Computed values

PET-MAD-S 1.6 (machine-learned potential) run on Ca2Mg2CuSe5 [Imm2] (remark: doubtful: the cell and its end members may not have kept one structure) finished: excess enthalpy over a mechanical mixture of Immm Mg4CuSe5 and Immm Ca4CuSe5 = 21.64 meV per atom
SevenNet-l3i5 (machine-learned potential) run on Nb3TiC2Ge2 [P3m1] finished: incompressibility = 156 GPa
AM05 run on Co-Pd-Ni compound CoPdNi4 [#156], (11-20) facet, slab thickness = 6.3 Å (remark: doubtful: it includes the strain energy of another functional's geometry) finished: specific surface energy = 2.70 J/m²
PET-MAD-S 1.6 (machine-learned potential) run on V-Mo-Ir compound V4MoIr5 [#123], (110) facet, slab thickness = 5.8 Å finished: specific surface energy = 3.24 J/m²
r²SCAN run on palladium boride Pd2B [#58], (010) facet, slab thickness = 10.2 Å finished: workfunction = 4.50 eV
HISS run on lutetium monosilicide (LuSi) [#11] finished: density of states within about 0.4 eV of the Fermi energy = 0.355 states/eV per atom
PET-OMat-S (machine-learned potential) run on In3PAs2 [#6], S at the P position (S_P) (site 1 of 2), 1 out of 4 finished: substitution energy E_sub = -0.44 eV
HSE06 run on Ni-Cu-Sn compound NiCuSn2 [#51], neutral Ni vacancy (V_Ni), pure-element reservoirs, 32-atom supercell (remark: doubtful: it includes the strain energy of another functional's geometry) finished: E_f = 0.54 eV
PET-MAD-S 1.6+D3(BJ) (machine-learned potential) run on Ga5Al3AsSb7 [#25], Sn at the Al position (Sn_Al) (site 2 of 3), 1 out of 6 finished: substitution energy E_sub = 0.64 eV
HSE06 run on Ca-Mg-Ag compound Ca3MgAg2 [#123], (101) facet, slab thickness = 10.4 Å finished: workfunction = 3.17 eV
MACE-MPA-0 (machine-learned potential) run on HfMnIr2 [Fm-3m], neutral Mn-on-Ir antisite, 32-atom cell, from the pure elements finished: E_f = 1.18 eV
DD-RSH-CAM run on M-type lutetium tantalate, Cd at the Lu position (Cd_Lu), 1 out of 4 finished: calculated largest spacing between adjacent energy levels near the Fermi level = 4.445 eV, M_tot per cell = 1 μB, largest atomic spin magnetic moment = 0.456 μB